Computed values

formula, case, method, vibrational zero-point energy [eV]
gaseous TeMePh, name: methyl(phenyl)tellurium, ωB97X-D3(BJ), 3.498
gaseous Nb(O)H(OiPr)2⁺, "doublet, rearranged, cation of: hydridodiisopropoxooxoniobium", ωB97X-D3(BJ), 5.732